DFT results

Task: estimate the LDA result for Re substituting for Fe in Be4FeSi [F-43m] (1 in 8).
Answer: substitution energy E_sub 1.0 eV